| Compound | Symmetry | Case | Theory | Result |
|---|---|---|---|---|
| Gd2Te2O7 | Fd-3m | - | DFT-r2SCAN | enthalpy of formation -2.15 eV/atom |
| TlBiS4 | Ibca | temperature: 300 | r²SCAN+rVV10 | lattice thermal conductivity along the c axis at 300 K (BTE, r2SCAN) 0.55 W/m·K |